## wurtzite GaN co-doped with Ca (25% of cation sites) and Nb (12.5% of cation sites), σ = 0, single SQS configuration, Ga₃₀Ca₁₂Nb₆N₄₈
r²SCAN results
remark: not checked against measurements
static relative permittivity ε_r normal to c at constant strain: 12.57
ε_∥(0) for E ∥ c at fixed strain: 16.09

## a-InGaZnO₄ with 6.9 surface OH sites per nm², loss peak (mostly the O-H stretch of weakly hydrogen-bonded OH bonded to two Zn; the higher in wavenumber of 2 such) in the infrared difference spectrum (after less before, reacting groups only, field normal to the surface, 20 cm-1 line width) of the step O-MoO2Cl* + H2O → O-MoO2(OH)* + HCl (earlier: MoO2Cl2 binds at O-H and loses Cl as HCl), in-plane cell area of 1.2 nm²
r2SCAN+rVV10 results
remark: such values missed their lab check in r2SCAN+rVV10; one small patch, and a learned potential made the glass; the product may have lower forms
band position (harmonic approximation): 3724 cm⁻¹

## Ti₄₈Al₁₂O₄₀ in the amorphous state, melted and then quenched
LDA on PBEsol geometries results
remark: a learned potential made the glass
D(E_F): 0.58 states/(eV atom)

## oxidation of the Si-Si linkage in SiH(SiH₃)₂-SiH₃ (a molecular model of silicon) in aqueous media with H₂O₂ as the oxidant, concerted oxidation pathway, an alternative to the lowest one located, 4 additional explicit waters, etchant concentration 1 mol/L
PBE0-D3(BJ)/SMD//B3LYP-D4 results
remark: this method missed its lab check
ΔG‡ at 25 °C (maximum rise in G from the reactants or any prior minimum): 120.0 kJ/mol

## amorphous In-Ga-Zn oxide (In:Ga:Zn = 3:2:1), Zn atom (neighbours O at 1.85, 1.92 and 1.94 Å; nearest metal Ga at 2.90 Å; 2.46 Å from the defect) at an O vacancy (charge +2; the missing O was bonded to 3 In and 1 Zn; nearest metals In at 2.3 Å, In at 2.3 Å, Zn at 2.5 Å, In at 2.5 Å and Ga at 3.4 Å)
LAK on r2SCAN geometries results
remark: such values missed their lab check; a learned potential made the glass; includes a lasting rearrangement of the glass
C_Q(⁶⁷Zn): 48.8 MHz
electric-field-gradient (EFG) asymmetry η: 0.35

## Ge(100)-(2×1), with one H on each dimer atom, recoil ejection of GeH from the surface, kick along the outward normal to the group GeH as a whole, which has 3 Ge-Ge bonds to the surface and whose Ge lies 1.45 Å below the highest atom, 1.28 nm² cell at 0 K, one trajectory after a recoil of 8.04 eV
r2SCAN molecular dynamics results
potential energy gained by the system at time 121.57 fs: 5.64 eV
potential energy gained by the system at time 149.39 fs: 5.95 eV
potential energy gained by the system at time 181.88 fs: 6.22 eV

## 5-coordinate surface site on α-AlF₃(011̄2), reaction Al* + NMe3(g) → Al(NMe3)* at a top Al atom (originally bonded to 5 F), surface area of 1.92 nm² per cell
r2SCAN+rVV10 results
remark: not checked against measurements
reaction energy of the ligand's uptake: -1.90 eV

## amorphous In2O3, O atom (bonded to 5 In; to 4 In without the defect; 3.79 Å from the defect) at an O vacancy holding two H (charge +2; as one H on metal and a hydroxyl; the missing O was bonded to 4 In; nearest metals In at 2.1 Å, In at 2.1 Å, In at 2.4 Å, In at 2.6 Å and In at 3.5 Å)
LAK on r2SCAN geometries results
remark: such values missed their lab check; a learned potential made the glass; the sign means little, as η is near 1
¹⁷O quadrupolar coupling constant C_Q: -1.83 MHz

## transition structure for the gas-phase insertion reaction between BBr₃ and SiF₂ to give BBr₂SiBrF₂, on the S = 0 spin surface
ωB97X-D3(BJ) results
breaking B–Br bond length: 1.94 Å
breaking-bond B-Br MBO: 1.22
incipient B–Si bond distance: 2.68 Å
Mayer bond order (MBO) of the B–Si bond being formed: 0.31
incipient Si–Br bond distance: 3.02 Å
Mayer bond order (MBO) of the Si–Br bond being formed: 0.18

## gaseous CF3OCF=CF2, name: perfluoro(methyl vinyl ether)
binary-encounter-Bethe (BEB) theory on G0W0 levels//ωB97X-D3(BJ) results
remark: not checked against measurements
total electron ionization cross section at 12 eV: 0.0970 Å²
total electron ionization cross section at 15 eV: 0.344 Å²
total electron ionization cross section at 20 eV: 1.57 Å²
total electron ionization cross section at 30 eV: 5.24 Å²
total electron ionization cross section at 50 eV: 9.66 Å²
total electron ionization cross section at 70 eV: 11.6 Å²

## Zn at the Σ7 (0001) twist grain boundary in hcp Ru, substituting on the most compressed Ru site, one solute atom per 1.33 nm²
r²SCAN results
remark: this method missed its lab check
energy change on moving the solute from a substitutional site in bulk Ru to the segregation site: -0.21 eV

## single layer of MoS₂, one impact of a neutral 50 eV Ar atom, 75° off-normal incidence, aimed along a line 1.74 Å from one top-layer S atom and 1.81 Å from another, substrate temperature 0 K, depths relative to the highest substrate atom, negative above it
r2SCAN molecular dynamics results
remark: one trajectory, not a mean
potential energy gained by the system at time 26 fs: 0.52 eV
potential energy gained by the system at time 30.2 fs: 0.58 eV
potential energy gained by the system at time 44.6 fs: 4.07 eV
potential energy gained by the system at time 51.6 fs: 2.36 eV
potential energy gained by the system at time 77.8 fs: 3.33 eV
potential energy gained by the system at time 99.6 fs: 2.39 eV

## O diffusion in bulk bcc Mo
GGA-PBEsol results
remark: the same calculation in r2SCAN missed its lab check; the path in the bulk is nearly flat, and its top is unsure
diffusion activation energy Q, including any defect formation: 0.07 eV

## gaseous InMe(SMe), name: (methanethiolato)(methyl)indium
G0W0@ωB97X-D3(BJ)//ωB97X-D3(BJ) results
remark: not checked against measurements
binding energy of occupied level 7, counted from the highest, with levels of like energy grouped: 12.8 eV
binding energy of occupied level 8, counted from the highest, with levels of like energy grouped: 13.1 eV
binding energy of occupied level 9, counted from the highest, with levels of like energy grouped: 14.1 eV
binding energy of occupied level 10, counted from the highest, with levels of like energy grouped: 14.8 eV
binding energy of occupied level 11, counted from the highest, with levels of like energy grouped: 19.5 eV
binding energy of occupied level 12, counted from the highest, with levels of like energy grouped: 21.8 eV

## amorphous In-Ga-Zn-O (In:Ga:Zn = 2:1:3), O atom (bonded to 2 In and 1 Zn; 3.12 Å from the defect) at an O vacancy (charge +2; the missing O was bonded to 2 In and 1 Zn; nearest metals Zn at 2.1 Å, In at 2.4 Å, In at 2.8 Å, Zn at 3.1 Å and Zn at 3.1 Å)
LAK on r2SCAN geometries results
remark: such values missed their lab check; a learned potential made the glass; includes a lasting rearrangement of the glass
¹⁷O quadrupolar coupling constant C_Q: 4.83 MHz

## BP (F-43m) with C on 1.56% of the P sites (6.7×10²⁰ cm⁻³), periodic array of neutral dopants, at the undoped r2SCAN lattice, no spin-orbit coupling
r²SCAN results
remark: the same calculation in HSE06 missed its lab check
theoretical ΔE_g on doping (host-like band edges): -0.016 eV

## orthorhombic Mo₂C (dimolybdenum carbide) [Pbcn, No. 60], rhodium diffusion by exchange with a vacancy, on the Mo site, paired with a V_Mo, axes a < c < b
PBEsol on r2SCAN geometries results
remark: not checked against measurements; activation energies built on it missed their lab check
diffusion barrier along [001]: 2.90 eV
upper bound on the migration barrier within the (010) plane: 2.93 eV
upper bound on the 3D migration barrier: 2.98 eV

## HfSe₂/Al₂Se₃ heterobilayer with polar α-In₂Se₃-type Al₂Se₃, HfSe₂ (1×1) on the four-coordinate face of the polar monolayer (1×1), the latter strained to match and polarized toward the interface
optB86b-vdW results
remark: not checked against measurements; rough, as the gap is nearly or fully closed
valence band offset (HfSe₂ VBM minus polar-layer VBM): -0.485 eV
valence band maximum of HfSe₂ relative to the vacuum level below the polar layer: -7.000 eV
CB offset of HfSe₂ measured from the polar layer's CB edge: -1.629 eV
HfSe₂ CBM referenced to the vacuum level on the polar-layer side: -6.512 eV

## elementary step CHCHCHC* → CCHCHC* + H* on Si-terminated MoSi₂(101̄1) (hexagonal phase)
rev-vdW-DF2 results
remark: the surface itself rearranges; a much lower path may exist
length of the breaking C-H bond in the transition state: 1.44 Å
magnitude of the imaginary frequency at the transition state in the rigid-slab approximation: 789 cm⁻¹
Bader charge on the adsorbate in the transition state (net): -2.84 e
zero-point energy correction to the forward activation energy: -0.18 eV

## H_i near the HfO₂/GaAs(001) interface with Ga termination, 4.4 Å into the amorphous HfO2 from interface 2, the lower cation-terminated (001) face of GaAs against HfO2, bonded to 1 O at charge +1, bonded to 2 Hf at charge -1
r²SCAN results
remark: one site in one model; shallow levels aren't counted; includes a wider rearrangement of the stack
stable charge from the valence band maximum to the conduction band minimum of GaAs: 1 e

## defect complex of an oxygen vacancy and an added nitrogen atom near the a-Al₂O₃/a-InGaZnO₄ heterointerface, d_int = 2.0 Å (in a-Al₂O₃, from interface #2)
HISS results
remark: one site in one model; a metastable level in HSE06; the same calculation in HSE06 missed its lab check
defect level (+3/+2) above E_V of a-InGaZnO₄: 1.02 eV
defect level (+2/+1) above E_V of a-InGaZnO₄: 1.88 eV

## O₂ molecule at an interstitial site in amorphous InGaZnO with an In:Ga:Zn ratio of 4:2:3, at a site beside a void where it rests at charge 0 as a triplet O2 molecule, with O bonded to Zn at 2.32 Å, Zn at 2.37 Å, and O bonded to Zn at 2.23 Å
DD-PBE0 results
remark: a learned potential made the glass; not checked against measurements, and a related check on crystals missed; one site in one model; includes a lasting rearrangement of the glass
(-1/-2) charge transition level below the CBM: 0.61 eV

## [Pt(NH₃)₂(OH)₄](aq), singlet state, octahedral geometry
ωB97M-V/SMD//B3LYP-D4 with no outer waters results
Pt–NH3 Wiberg bond index: 0.41
smallest WBI between Pt and coordinated OH⁻: 0.46
max Wiberg BO for Pt–hydroxo bonds: 0.49

## amorphous In-Ga-Zn-O (In:Ga:Zn = 1:1:4), O atom (bonded to 1 Ga and 3 Zn at 1.79 to 2.43 Å), quenched structure 5, no defects
HSE06 on r2SCAN geometries results
remark: such values missed their lab check; a learned potential made the glass
¹⁷O quadrupolar coupling constant C_Q: 3.82 MHz

## Si₃N₄ layer on the (001) surface of silicon, Si atom (bonded to 4 Si at 2.35 to 2.38 Å; 3.8 Å from the defect's centre; 9.3 Å into the Si from the interface) at a Si vacancy (charge 0; 9.3 Å into the Si from the interface) in a stack
r2SCAN ΔSCF on HSE06 geometries results
remark: atoms' shifts narrowly missed their lab check; one small model of the interface; the frozen core made Si's shifts 12% too large in test molecules
defect-induced shift in the Si 2p binding energy of the same atom: -0.16 eV

## heavily Te-doped Si₃Ge (P-4m2) with 1.04% substitution on the Si sublattice (3.8×10²⁰ cm⁻³), ordered (non-random) alloy, ordered array of neutral dopants, site adjacent to 2 Si and 2 Ge atoms, undoped-host r2SCAN cell, site point group C2v, SOC off
TASK on r2SCAN geometries results
remark: the same calculation in HSE06 missed its lab check; another form is close in energy, and other methods may prefer it; the sampled k-points may miss some valleys
electron optical effective mass (undoped host, same electron concentration, jellium background): 0.430 m_0
unscreened ω_p of the jellium-compensated pristine host at equal electron concentration: 1.55 eV

## wurtzite ZnO [P63mc], Mn on Zn's site, charge 0, spin 5/2, about C3v symmetry, nucleus: O with 4 Zn at 1.97 to 1.99 Å, 3.21 Å from the atom with the most spin
r2SCAN on HSE06 geometries results
remark: in a test radical the isotropic part was over 25% off the all-electron value
Fermi contact hyperfine coupling a_iso of ¹⁷O: -0.76 MHz
uniaxial hyperfine constant b of the oxygen-17 nucleus (A∥ = a + 2b): -0.40 MHz

## baddeleyite (zirconium oxide), nitrogen–yttrium complex (N_O–Y_Zr), ground-state configuration in each charge state
r²SCAN results
remark: not checked against measurements
relaxation volume ΔV_rel of the +4 charge state, Fermi energy at the valence band edge: 17.6 Å3
relaxation volume ΔV_rel of the +4 charge state, Fermi energy at the conduction band edge: 18.0 Å3
strain derivative of the defect formation energy, dE_f/dε, for biaxial tension in the (001) plane, q = +4, E_F at the VBM: -135 meV/%
strain sensitivity of the charged-state formation energy at the VBM, q = +4, uniaxial tensile stress along [100], signed per unit tensile strain: -36 meV/%

## amorphous ternary oxide containing indium and gallium in a mole ratio of 1 to 5, O atom (bonded to 3 Ga; 3.22 Å from the defect) at an O vacancy (charge +2; the missing O was bonded to 1 In and 2 Ga; nearest metals Ga at 2.4 Å, Ga at 2.6 Å, In at 2.6 Å, In at 3.0 Å and Ga at 3.1 Å)
LAK on r2SCAN geometries results
remark: such values missed their lab check; a learned potential made the glass; includes a lasting rearrangement of the glass
¹⁷O quadrupolar coupling constant C_Q: 5.14 MHz

## 2H-tungsten disulphide, nitrogen–tantalum complex (N_S–Ta_W), 2H polytype, experimental lattice constants, charge state 0
r²SCAN results
remark: such values missed their lab check, which had only other elements
S 2p ΔBE (initial state, defective minus perfect crystal, 2-atom average at 4.0 Å from the defect center): -0.14 eV
initial-state W 4f BE shift vs. pristine bulk (one atom, 4.1 Å from defect center): -0.12 eV

## W(110) with 0.9×10¹⁴ F/cm² on its terrace, etch step *WF5 + *F → WF6(g) (the W is an adatom, and takes F from the terrace), surface area of 1.13 nm² per cell
RPBE//r2SCAN+rVV10 results
remark: not checked against measurements; a higher saddle may lie on the way; the initial surface has a lower form; the path was followed in a higher electronic state; the saddle may be that of another motion
overall barrier height with desorption, max(E_j − E_i) for state j after state i: 1.71 eV

## hexagonal WC (tungsten carbide) [P6̄m2, No. 187], gold-on-carbon substitution (Au_C)
optB86b-vdW on r2SCAN geometries results
remark: not checked against measurements
heat of solution of gold (references: bulk Au, diamond-phase carbon): 9.67 eV